Simulation summary

the gas-phase reaction Zr(OMe)3(OtBu) → Zr(OH)(OMe)3 + Me2C=CH2
functional: ωB97M-V//PBE0-D3(BJ)
remark: not checked against measurements
298 K reaction enthalpy: 70.2 kJ/mol
reaction Gibbs free energy at 298 K and 1 bar: 12 kJ/mol
reaction Gibbs free energy at 500 K and 1 bar: -29 kJ/mol
reaction Gibbs free energy at 700 K and 1 bar: -70 kJ/mol

gas-phase reaction AlH(CH3)I → AlHI + CH3
functional: PBE0-D3(BJ)
remark: not checked against measurements
ΔH_r(T = 298 K): 326.4 kJ/mol
reaction entropy at 298 K and 1 bar: 138 J/(mol K)

the gas-phase reaction AlH2Cp → AlHCp + H
functional: ωB97M(2)//PBE0-D3(BJ)
remark: not checked against measurements
ΔH_r(T = 298 K): 334.0 kJ/mol

gas-phase reaction Zr(OiPr)4 + H2S → Zr(OiPr)3(SH) + iPrOH
functional: PBE0-D3(BJ)
remark: not checked against measurements
298 K reaction enthalpy: 30.4 kJ/mol
reaction entropy at 298 K and 1 bar: 27 J/(mol K)

gas-phase reaction Ga(hfac)3 + H2O → Ga(OH)(hfac)2 + Hhfac, hfac: hexafluoroacetylacetonato
functional: r²SCAN-D4//PBE0-D3(BJ)
remark: not checked against measurements
298 K reaction enthalpy: 85.7 kJ/mol

gas-phase ligand exchange Rh(acac)(cod) + Si2H6 → RhH(cod) + CH3C(O)CHC(CH3)OSiH2SiH3, acac: acetylacetonate, cod: 1,5-cyclooctadiene
functional: ωB97M-V//ωB97X-D3(BJ)
remark: not checked against measurements
ΔH_r(T = 298 K): 143.4 kJ/mol
Gibbs free energy of reaction at 100 °C and 1 bar: 128.2 kJ/mol
Gibbs free energy of reaction at 200 °C and 1 bar: 123.9 kJ/mol
Gibbs free energy of reaction at 300 °C and 1 bar: 119.7 kJ/mol
Gibbs free energy of reaction at 400 °C and 1 bar: 115.4 kJ/mol

gas-phase conversion of ZrF4 to ZrF3I via protonolysis by HI with release of HF
functional: CCSD(T)//ωB97X-D3(BJ)
remark: the same calculation in ωB97M-V missed its lab check on transition metals' reaction enthalpies
ΔH_r(T = 298 K): 35.0 kJ/mol

the gas-phase reaction Mo(CO)5 + B(OH)(OSiH3)2 → MoH(OB(OSiH3)2)(CO)5, second reactant: a molecular model of boron's hydroxyl; surface modeled: silica
functional: r²SCAN-D4//ωB97X-D3(BJ)
remark: not checked against measurements; the product's new H bridges the metal and a ligand's carbon
ΔH_r(T = 298 K): 21.8 kJ/mol

the gas-phase reaction AlH2(NCO) → AlH + HNCO
functional: ωB97M(2)//PBE0-D3(BJ)
remark: not checked against measurements
298 K reaction enthalpy: 257.8 kJ/mol

gas-phase reaction NbI5 + NH3 → NbI4(NH2) + HI
functional: ωB97M(2)//PBE0-D3(BJ)
remark: not checked against measurements
298 K reaction enthalpy: 36.7 kJ/mol

the gas-phase reaction Al(acac)I2 → AlI2 + acac, acac: acetylacetonate
functional: PBE0-D3(BJ)
remark: not checked against measurements
ΔH_r(T = 298 K): 543.7 kJ/mol
reaction entropy at 298 K and 1 bar: 219 J/(mol K)

the gas-phase reaction GeCl3(StBu) → GeCl3(SH) + Me2C=CH2
functional: PBE0-D3(BJ)
remark: not checked against measurements
298 K reaction enthalpy: 90.8 kJ/mol
reaction entropy at 298 K and 1 bar: 191 J/(mol K)

gas-phase reaction SeH(OH) → Se + H2O
functional: r²SCAN-D4//PBE0-D3(BJ)
remark: not checked against measurements
298 K reaction enthalpy: 87.9 kJ/mol

gas-phase reaction SiH3CH2CHCH2 → CH2CHCH2 + SiH3
functional: rev-vdW-DF2//PBE0-D3(BJ)
ΔH_r(T = 298 K): 278.7 kJ/mol

gas-phase reaction AlMe3 + NH3 → AlMe2(NH2) + CH4
functional: ωB97M-V//PBE0-D3(BJ)
remark: not checked against measurements
298 K reaction enthalpy: -101.3 kJ/mol
reaction Gibbs free energy at 298 K and 1 bar: -96 kJ/mol
reaction Gibbs free energy at 500 K and 1 bar: -93 kJ/mol
reaction Gibbs free energy at 700 K and 1 bar: -91 kJ/mol

gas-phase reaction Pt(MeCp)HMe2 → Pt(MeCp)Me + CH4
functional: PBE0-D3(BJ)
remark: not checked against measurements; a ground state's spin is unsure
298 K reaction enthalpy: 99.2 kJ/mol
reaction entropy at 298 K and 1 bar: 144 J/(mol K)

the gas-phase insertion HfCl4 + SiF2 → Hf(SiClF2)Cl3
functional: CCSD(T)//ωB97X-D3(BJ)
remark: the same calculation in ωB97M-V missed its lab check on transition metals' reaction enthalpies; the bond is only partly broken in the product
ΔH_r(T = 298 K): -20.4 kJ/mol

gas-phase reaction RuOF4 → RuF4 + O
functional: PBE0-D3(BJ)
remark: not checked against measurements
ΔH_r(T = 298 K): 313.1 kJ/mol
reaction entropy at 298 K and 1 bar: 168 J/(mol K)

gas-phase reaction Mo(NMe2)5 → MoH(NMe2)4 + MeN=CH2
functional: ωB97M-V//PBE0-D3(BJ)
remark: not checked against measurements
298 K reaction enthalpy: 114.6 kJ/mol
reaction Gibbs free energy at 298 K and 1 bar: 56 kJ/mol
reaction Gibbs free energy at 500 K and 1 bar: 15 kJ/mol
reaction Gibbs free energy at 700 K and 1 bar: -24 kJ/mol

gas-phase reaction GaMe2Cl + H2O → GaMe2(OH) + HCl
functional: r²SCAN-D4//PBE0-D3(BJ)
remark: not checked against measurements
298 K reaction enthalpy: 64.0 kJ/mol

gas-phase ligand-exchange reaction Al(C2H5)3 + BH3 → AlH(C2H5)2 + BH2CH2CH3
functional: CCSD(T)//ωB97X-D3(BJ)
remark: not checked against measurements
ΔH_r(T = 298 K): -17.7 kJ/mol

gas-phase reaction Si(OMe)3(O2CH) → SiH(OMe)3 + CO2
functional: ωB97M(2)//PBE0-D3(BJ)
remark: not checked against measurements
298 K reaction enthalpy: 79.0 kJ/mol

gas-phase reaction Al(EtCp)(CH3)2 → Al(CH3)3 + cyclo[C(CH2)CHCHCHCH]
functional: r²SCAN-D4//PBE0-D3(BJ)
remark: not checked against measurements
ΔH_r(T = 298 K): 154.1 kJ/mol

gas-phase oxidative addition CoCp(CO) + NH3 → CoH(NH2)Cp(CO)
functional: ωB97M-V//ωB97X-D3(BJ)
remark: this method missed its lab check on transition metals' reaction enthalpies
ΔH_r(T = 298 K): 72.2 kJ/mol
Gibbs free energy of reaction at 100 °C and 1 bar: 133.1 kJ/mol
Gibbs free energy of reaction at 200 °C and 1 bar: 149.4 kJ/mol
Gibbs free energy of reaction at 300 °C and 1 bar: 165.5 kJ/mol
Gibbs free energy of reaction at 400 °C and 1 bar: 181.3 kJ/mol